First-principles data

SnGeSi2O8 (space group Pm, no. 6), -0.75% biaxial strain in the (100) plane / PBEsol / E_strain 1.583 meV atom⁻¹ / mean in-plane normal stress in the tension-positive convention -3.239 GPa
famatinite-type Ga3AlAs4, +1% biaxial strain in the (100) plane / PBEsol / E_strain 1.489 meV atom⁻¹ / mean in-plane normal stress in the tension-positive convention 1.075 GPa
Ti2HfCN2 (space group Immm, no. 71), -2.4% biaxial strain in the (100) plane, other dimensions held / PET-OMat-S (machine-learned potential) / E_strain 23.75 meV atom⁻¹ / mean in-plane normal stress in the tension-positive convention -15.79 GPa
Ta2NbWC4 (space group P-6m2, no. 187), -3% biaxial strain in the (0001) plane, other dimensions held / MACE-MPA-0 (machine-learned potential) / E_strain 54.89 meV atom⁻¹ / mean in-plane normal stress in the tension-positive convention -29.15 GPa
W2MoGeSi5 (space group Cm, no. 8), +3% biaxial strain in the (001) plane, other dimensions held / PET-OMAD-S (machine-learned potential) / E_strain 38.30 meV atom⁻¹ / mean in-plane normal stress in the tension-positive convention 13.91 GPa
HfNi2Si2 (space group I4/mmm, no. 139), -2% uniaxial strain along [001] / MACE-MPA-0 (machine-learned potential) / E_strain 2.826 meV atom⁻¹ / longitudinal stress in uniaxial tension (+) or compression (−) -3.346 GPa
wurtzite InP (space group P63mc, no. 186), -2% biaxial strain in the (11-20) plane / PET-OMat-S+D3(BJ) (machine-learned potential) / E_strain 7.449 meV atom⁻¹ / mean in-plane normal stress in the tension-positive convention -2.323 GPa
Fe3Co2Ni (space group Cmmm, no. 65), -1% uniaxial strain along [010] / EAM (force field) (remark: doubtful: it relaxed to a cell whose proportions differ from the given one's by over 8%) / E_strain 0.498 meV atom⁻¹ / longitudinal stress in uniaxial tension (+) or compression (−) -1.380 GPa